Ca₃Mg₄Y₂ in P3̄m1 by PET-OMAD-S (machine-learned potential) => bulk modulus K 30 GPa
Ta₂SnO₆ in C2/m by GGA-PBEsol => bulk modulus K 98 GPa
Ta₂NbMo₉ in Immm by PET-OMAD-S (machine-learned potential) => bulk modulus K 239 GPa
hexagonal lanthanum chloride in P6₃/m by GGA-PBEsol => bulk modulus K 36 GPa [measured: bulk modulus = 30.1 GPa]